{"compound": "beryllia (BeO)", "space_group": "F-43m", "method": "HSE06", "calculated band gap [eV]": 8.68, "lab value": "BeO (P63mc): band gap 10.6 eV"}